First-principles data

Formula & Symmetry & Case & Method & Remark & Work function [eV] \\
\hline
Ag3Mg3Pd2 & P-62m, No. 189 & (10-10) slab, slab thickness = 12.6 Å & DFT (PBEsol) & - & 4.04 \\
Pt5WZn4 & P4/mmm, No. 123 & (110) slab, slab thickness = 3.9 Å & r²SCAN+rVV10 & - & 4.94 \\
α-ZrSi & Pnma & (110) surface, 6.6 Å film & DFT (PBEsol) & - & 3.98 \\
α′-Ag3In & Pm-3m, No. 221 & (111) slab, slab thickness = 9.6 Å & r2SCAN meta-GGA & - & 4.43 \\
CN2Sc6 & C2/m, No. 12 & (100) slab, slab thickness = 6.9 Å & HSEsol & - & 2.54 \\
La2Pt3NiIn2 & P3m1 & (11-20) surface, 6.9 Å film & r²SCAN+rVV10 & - & 3.42 \\
Pd4Rh & R-3m, No. 166 & (10-11) slab, slab thickness = 4.7 Å & GAM & - & 4.89 \\
AgCuSb & P4/nmm, No. 129 & (001) slab, slab thickness = 12.6 Å & WC & - & 4.48 \\
SrAu2In & P63/mmc & (10-10) surface, 4.1 Å film & DFT (PBEsol) & doubtful & 3.26 \\
InPd2Sr & R-3m, No. 166 & (11-20) slab, slab thickness = 11.5 Å & r2SCAN meta-GGA & - & 3.62 \\
NbMnCoGa & F-43m & (110) surface, 10.4 Å film & DFT-LDA & - & 4.51 \\
Al5Ru6W & Cmmm, No. 65 & (010) slab, slab thickness = 6.3 Å & DFT (PBEsol) & - & 4.72 \\
Ca3Mg2Zn2 & - & (100) film, about 11 Å thick (on the ordered crystal's own axes), with Al for the outermost Mg & HISS & - & 3.42 \\
NbMo3 & Fm-3m & (110) surface, 11.2 Å film & r²SCAN+D3(BJ)-ATM & - & 4.49 \\
Au2BaSi & I4_1/amd, No. 141 & (110) slab, slab thickness = 9.4 Å & WC & - & 3.11 \\
ZrTa2Al4 & I4/mmm & (101) surface, 4.2 Å film & r2SCAN meta-GGA & - & 4.54 \\
LaMgPd2Zn & I-4m2, No. 119 & (100) slab, slab thickness = 6.0 Å & r²SCAN+SOC & doubtful & 3.66 \\
MnFe2Al3 & - & (101) film, about 8 Å thick ({310} on the underlying cubic axes), with Cd for the outermost Al & DFT (PBEsol) & - & 4.21 \\
Au4Mg3Y2 & - & (10-10)-oriented slab, slab thickness of about 8 Å, indexed in the ordered cell, Au atoms nearest the surface replaced with Ag & rev-vdW-DF2 & - & 3.61 \\
BGaMn & Cmmm, No. 65 & (100) slab, slab thickness = 8.4 Å & r2SCAN meta-GGA & - & 4.41 \\
HfZrNb2Sn2 & I4mm & (100) surface, 8.0 Å film & BLYP & - & 3.45 \\
ScHfTe4 & P2/m & sheet, 2 layers & rMS-RPBEl & - & 5.36 \\
AsBaSc & P4/nmm, No. 129 & (101) slab, slab thickness = 11.9 Å & BEEF-vdW & - & 2.54 \\
Ir2S3 & Pbcn & (010) surface, 6.0 Å film & DFT (PBEsol) & - & 5.33 \\